Simulation summary

We ran rVV10 on I6Li2Te [R-3] and found that its average volume per atom is 34.9 Å³/atom.

When Cd substituting for Ge in Mg2GeO4 [Fd-3m] (1 in 8) is calculated with optPBE-vdW, the substitution energy is 6.05 eV.

We ran r2SCAN+D3(BJ) on BrCa2ClFH [I2_12_12_1] and found that its ρ is 3.273 g/cm^3, its ⟨dNN⟩ is 2.528 Å, its cell parameter a is 5.390 Å, its lattice parameter b is 5.407 Å, its mean bond length at the Br site for 8-fold coordination is 3.113 Å and its mean bond length at the Cl site for 8-fold coordination is 3.020 Å.

When a neutral Si antisite on the Bi site in a sheet of BiSiTe3 (supercell size: 30 atoms) is calculated with optB86b-vdW (remark: doubtful), the work function is 5.02 eV.

We ran DFT (PBEsol) on Ag2Cu3Sc [R3m] and found that its average volume per atom is 14.7 Å³/atom.

When ordered Sn0.5Ge0.5Sb2Te4 [C2/m] is calculated with r2SCAN meta-GGA (remark: doubtful: it includes the strain energy of another functional's geometry), the formation energy per atom is -0.13 eV/atom.

We ran DFT (PBEsol) on the (11-20) facet of CuLa2Si2Zn [P-6m2] (8.3 Å slab) and found that its surface energy σ is 1.41 J m-2.

When substitutional N on the O site (site 2 of 2) in Cu2LaO4Y [P-3m1] (sublattice concentration 1/16) is calculated with HSE06 hybrid DFT, the theoretical largest Eg near the Fermi energy is 2.670 eV, the theoretical energy gap between occupied and unoccupied states is 0.801 eV, the net μ_spin per cell is 1 μB and the maximum local spin moment is 0.402 μB.

We ran HISS on As2Sc3 [Pnma] and found that its DOS near EF (about ±0.4 eV) is 0.489 states/eV per atom.

When Al3As2PS3Zn3 [Cm] is calculated with DFT-LDA, the me* is 0.18 mₑ.

We ran DFT (PBEsol) on the (0001) facet of Co3FeNi3 [P6_3/m] (10.0 Å slab) (remark: doubtful) and found that its DOS near EF (about ±0.2 eV) is 0.837 states/eV per atom and its DOS spin polarization near EF is -62.52 %.

We ran EAM (force field) on Al2MoW4 [R-3m] and found that its average volume per atom is 16.5 Å³/atom.

When CeMg2Si2 [P4/mmm] is calculated with r2SCAN meta-GGA, the DOS near EF (about ±0.4 eV) is 0.821 states/eV per atom, the DOS spin polarization near EF is 55.91 % and the maximum local spin moment is 0.861 μB.

We ran DFT (PBEsol) on a neutral Cu interstitial in In2Ga3N5 [I-4m2] (50-atom cell) and found that its theoretical energy gap between occupied and unoccupied states is 0.000 eV.

When the (001) facet of Ni4P2Sr [P4_2/mnm] (5.2 Å slab) is calculated with vdW-DF-cx (remark: doubtful: it includes the strain energy of another functional's geometry), the surface energy σ is 1.85 J m-2.

When neutral Cu at an interstitial site in N3ScY2 [Cmc2_1] (36-atom supercell, elemental reference states) is calculated with DFT (PBEsol), the defect formation enthalpy ΔHf is 2.57 eV.

When a (001)-oriented film of AuLa (~9 Å thick, outermost Au replaced by Si) is calculated with DFT (PBEsol), the work function is 2.87 eV.

We ran SevenNet-l3i5 (machine-learned potential) on Cr3V4 [Cm] and found that its incompressibility is 219 GPa.

When the (111) facet of cobalt [Fm-3m] (10.0 Å slab) is calculated with TM, the work function is 5.17 eV. When Co (fcc, Fm-3m) is measured, the work function is 5 eV.

When the (100) facet of RbSbSr [P4/nmm] (8.4 Å slab) is calculated with DFT (PBEsol), the surface energy σ is 0.41 J m-2.

We ran r2SCAN meta-GGA on the (110) facet of HfPdZn2 [F-43m] (4.4 Å slab) and found that its theoretical band gap is 0.00 eV.

When a neutral Ag vacancy defect (next to 6 Ag, 2 Au and 4 Pt) in Ag2AuPt [Pmm2] (supercell size: 32 atoms) is calculated with DFT-LDA, the DOS near EF (about ±0.4 eV) is 0.424 states/eV per atom.

When the (110) surface of Ag4TeSe5 [I4/m] (12.3 Å film) is calculated with r2SCAN+SOC (remark: doubtful: it includes the strain energy of another functional's geometry), the surface energy σ is 0.41 J m-2.

When substitutional W on the Mo site in Co3MoRu4 [Cmm2] (sublattice concentration 1/4) is calculated with MS-PBEl, the DOS near EF (about ±0.4 eV) is 0.976 states/eV per atom, the DOS spin polarization near EF is -4.41 %, the net μ_spin per cell is 13.19 μB and the maximum local spin moment is 1.248 μB.